- O vacancy occupied by two H atoms in amorphous InGaZnO4 with a cooling rate of 3 K ps⁻¹, site-averaged, Fermi level at the conduction band minimum (n-type limit), ½O2 and ½H2 references: DD-PBE0 (remark: a learned potential made the glass; not checked against measurements) energy required to form the defect in charge state +2 3.69 eV, energy required to form the defect in charge state 0 3.92 eV
- clean W(110) surface, Cl atom (in AlCl; bonded to Al) of reacted AlCl3 (split into AlCl (on W) and 2 × Cl (on W)), adsorbate coverage of 0.88 per nm²: RPBE ΔSCF on r²SCAN+rVV10 geometries (remark: its lab check passed, but had no case like this; other products may be lower; a charge-transfer final state, so the main line may lie higher) Cl 2p3/2 binding energy (referenced to the Fermi level, calibrated to one measured line) 198.77 eV
- adsorbate-free CoSi2(111) cut to expose an intact Si-Co-Si sandwich layer, C atom (bonded to 3 H, and to Si of the surface) of intact adsorbed CH3, adsorbate coverage of 0.91 per nm²: RPBE ΔSCF on r²SCAN+rVV10 geometries (remark: not checked against measurements) EB(C 1s) + Φ(adsorbate-free surface) − EB(C 1s of C bonded to 4 H in gas-phase CH4) -2.51 eV
- wurtzite ZnO co-doped with Li (4.17% of cation sites) and Al (4.17% of cation sites), cell and ions relaxed to zero stress, single Zn44Li2Al2O48 SQS cell: PBEsol (remark: not checked against measurements) piezoelectrically stiffened longitudinal sound velocity along the c axis 6.37 km/s
- SiH3 adsorbed on Mo(110) precovered with 10.7 O per nm², 1.12 nm² cell: rev-vdW-DF2 (remark: the layer rearranges into a higher form than its reference, and a lower one may exist; an adsorbed state may be short-lived; the layer has a lower arrangement that the search missed) d_min(Si–Mo), adsorbate Si to surface Mo 2.51 angstrom, d_min(H–Mo), adsorbate H to surface Mo 1.91 angstrom, longest Si-H bond length in the adsorbate 1.80 angstrom
- OH-terminated α-quartz SiO2(0001) (9.7 geminal silanols/nm²), etch step (*O)2SiF2 + HCl(g) → (*O)SiClF2 + *OH (HCl breaking the Si-O back bond), 1.44 nm² supercell: r²SCAN+rVV10 (remark: not checked against measurements) adsorption energy of the reactant in the initial state, negative when bound -0.54 eV, energy of reaction, separated reactants to product 0.66 eV, reaction energy ΔE = E(product) − E(separated reactants), most favorable site found 0.14 eV
- splitting of [BF(OH)2-OH]⁻ at its B-O bond by HF with water as the solvent, dissociative mechanism, 3 additional explicit waters, etchant concentration 1 mol/L: r²SCAN-D4/SMD//B3LYP-D4 (remark: this method missed its lab check; the change with temperature is unreliable) common logarithm of the transition-state theory (TST) rate per bond per second in 1 molar etchant at 80 °C 7.8
- the aqueous cleavage of the Si-N bond of Si(NH2)(OH)2-NHSiH3 (a cluster model of silicon nitride) by HF, 3 further explicit waters, etchant at 1 mol/L, associative path: LC-ωPBE-D3(BJ)/SMD//B3LYP-D4 (remark: this method missed its lab check) G_rel of the reactant complex (RC) at 25 °C, with the infinitely separated reactants set to zero -2.3 kJ mol⁻¹, free energy of the Si–F bond-forming transition state TS1 relative to the isolated reactants at 25 °C 18.7 kJ mol⁻¹, Gibbs free energy of the first intermediate (adduct) relative to the separated reactants at 25 °C -43.9 kJ mol⁻¹, ΔG(IM2) relative to isolated reactants (adduct, T = 25 °C) 13.1 kJ mol⁻¹, free energy of adduct intermediate IM3 with respect to the isolated reactants at 25 °C -7.9 kJ mol⁻¹, ΔG(TS4) vs. separated reactants (Si–N cleavage, 25 °C) 3.3 kJ mol⁻¹